DFT results

PET-MAD-S 1.6 (machine-learned potential) gives NaLaHf₂O₆ (space group #225) (under 12 GPa) a volume of 12.8 Å³/atom.
HSE06@PBE gives CdZn₃S₂Te₂ (space group #35) (+2% equibiaxial strain in (010)) a calculated band gap of 1.52 eV.